Calculated properties

monoclinic hafnium oxide, W-vacancy pair (W_Hf–V_O), charge -2, spin 1, on the O site with 3 Hf at a mean 2.08 Å, about C1 symmetry, nucleus: Hf with 6 O at 2.06 to 2.38 Å and 1 W at 2.75 Å, 2.75 Å from the atom with the most spin by hybrid DFT (HSE06) (remark: hardly checked against measurements for such a metal; the ground state is unsure; the isotropic part lacks core polarization) -> isotropic ¹⁷⁷Hf hyperfine coupling a -23.6 MHz, axial ¹⁷⁷Hf hyperfine coupling b (A∥ = a + 2b) -0.80 MHz